First-principles data

* bare Mo(110) versus amorphous Si3N4 with 4.3 NH2 and 4.3 NH per nm², initial uptake of Mo(C6H6)2 after the inhibitor aniline (100 Pa; a layer with a one-molecule gap in each cell wherever it stays), precursor at 10 Pa: transition-state theory on rev-vdW-DF2//r²SCAN+rVV10 (no better than guessing on published processes) (remark: this method missed its lab check on sticking probabilities; first steps on ideal surfaces, not a film's selectivity; one patch of a glass that a learned potential made; the limits are for a further step that takes 1 s or no time; the slab has a lower form; this approach missed its lab check on selectivity; uptake on Si3N4 may be too low) lower limit of log10 r_uptake(Mo(110)) − log10 r_uptake(Si3N4) at 150 °C 18.0, lower limit of log10 r_uptake(Mo(110)) − log10 r_uptake(Si3N4) at 250 °C 15.6, lower limit of log10 r_uptake(Mo(110)) − log10 r_uptake(Si3N4) at 350 °C 13.9, upper limit of the common logarithm of the uptake rate on Mo(110) divided by that on Si3N4, 150 °C 21.6, upper limit of the common logarithm of the uptake rate on Mo(110) divided by that on Si3N4, 250 °C 18.3, upper limit of the common logarithm of the uptake rate on Mo(110) divided by that on Si3N4, 350 °C 16.0